First-principles data

r2SCAN predicts that the hafnium nickel hydride HfNi₃H₄ in No. 160 has a formation energy of -0.2 eV/atom.